Calculated properties

| Crystal | Symmetry | Functional | Result | experimental value |
|---|---|---|---|---|
| Ru₃Rh₃Ge₈ | C2, #5 | PBEsol | mass density 9.11 g cm⁻³; DOS at EF 0.44 per eV per atom | - |
| Ge3P2 | Imma | r²SCAN | mass density 3.73 g cm⁻³; E_coh per atom 3.67 eV/atom | - |
| PdP₂ (palladium diphosphide) | R-3, #148 | r²SCAN | mass density 5.08 g cm⁻³; E_coh per atom 3.86 eV/atom | PdP2 (monoclinic, C2/c): density = 5.631 g/cm³ (single crystal, X-ray density, single-crystal X-ray diffraction) |
| CuBSeS | I2₁2₁2₁, #24 | r²SCAN | mass density 4.99 g cm⁻³; decomposition energy (negative if stable) 37 meV/atom; E_coh per atom 4.20 eV/atom | - |
| KScSe₂ | R-3m, #166 | r²SCAN+rVV10 | mass density 3.91 g cm⁻³; decomposition energy (negative if stable) -141 meV/atom; E_coh per atom 4.53 eV/atom | - |
| β1-K₂ThF₆ | - | r²SCAN+rVV10 | mass density 5.06 g cm⁻³; decomposition energy (negative if stable) -34 meV/atom; E_coh per atom 5.44 eV/atom | density = 4910 kg/m³, or 4.91 g/cm³ (hexagonal) |
| ZrBr₂ (zirconium dibromide) | P-3m1, #164 | PBE | mass density 4.84 g cm⁻³; decomposition energy (negative if stable) 106 meV/atom; E_coh per atom 4.20 eV/atom; DOS at EF 0.43 per eV per atom | ZrBr2 (phase not stated): density = 5 g/cm³ |
| CsAlMo₂O₈ (cesium aluminum molybdate) | P-4, #81 | r²SCAN | mass density 2.76 g cm⁻³; E_coh per atom 5.51 eV/atom | - |